Calculated properties

crystal & space group & case & method & calculated band gap [eV] \\
\hline
ordered PtGe$_{0.5}$Si$_{0.5}$ & Pmn2$_1$ & (100) surface, 5.4 Å thick film & DFT (PBE) & 0.00 \\